Computed values

formula	symmetry	system	functional	remark	result
InGaAl3O8	Cm	-	DFT (r2SCAN)	-	ΔHf -2.56 eV/atom
Ca8PdAu5	#82	neutral H at an interstitial site (H_i), 28-atom cell, μi = μi(pure element)	MS-B86bl	doubtful: it includes the strain energy of another functional's geometry	defect formation enthalpy ΔHf -0.10 eV
Ni2ZrGe2(100) surface	#139	thickness t = 3.8 Å	HSE12s	-	workfunction 4.42 eV
Au3Ag2In	#59	-	DFT-PBEsol	-	V/N 17.5 Å³ per atom
Hf2IrAl3	R-3m	neutral Hf vacancy, 24-atom cell	mTASK	-	average DOS within approximately ±0.4 eV of the Fermi level 0.518 states/eV per atom
LuCuO2	P63/mmc	Ti substituting for Lu, 1 in 8	r2SCAN+D3(BJ)-ATM	doubtful: the run may have ended in a false, metastable or unconverged electronic or spin state	ΔE_sub 2.48 eV
TiIr(010) surface	#63	thickness t = 4.1 Å	hybrid DFT (HSE06)	doubtful: it includes the strain energy of another functional's geometry	surface energy γ 2.51 J/m2
Na3LaCl6	#148	-	DFT (r2SCAN)	-	harmonic mean of the directional hole effective masses 3.216 m_e
strontium orthogermanate(010) surface	#70	thickness t = 5.2 Å	DFT-PBEsol	-	surface energy γ 0.60 J/m2
HgSnS(010) surface	#11	thickness t = 11.9 Å	DFT (r2SCAN)	-	valence band maximum below the vacuum level 4.29 eV
La2FeGaC	P4/mmm	-	rMS-RPBEl	-	average DOS within approximately ±0.4 eV of the Fermi level 0.677 states/eV per atom; degree of spin polarisation around EF -2.14 %; largest local spin magnetic moment μ_spin 1.379 Bohr magnetons
Sc2TeSeCl2	C2/c	-	DFT (LDA)	-	calculated band-gap energy 0.79 eV
Zr2CoNiSb2(110) surface	#122	thickness t = 6.4 Å	hybrid DFT (HSE06)	doubtful: it includes the strain energy of another functional's geometry	surface energy γ 1.51 J/m2
BaLa2Zn3(110) surface	#123	thickness t = 8.0 Å	DFT (r2SCAN)	-	workfunction 2.80 eV
Sc6Au5Ga(010) surface	#65	thickness t = 7.1 Å	HISS	doubtful: it includes the strain energy of another functional's geometry	surface energy γ 1.27 J/m2
Y2PdGe	#38	-	MACE-MPA-0 (machine-learned potential)	-	polycrystalline shear modulus in the Voigt-Reuss-Hill approximation 33.10 GPa; Hill-averaged Young's modulus 86.65 GPa; Poisson's ratio νH in the Hill approximation 0.309; polycrystalline P-wave velocity 4.326 km s⁻¹; transverse sound velocity vt of the polycrystalline aggregate 2.274 km s⁻¹; ΘD (elastic) 265.6 K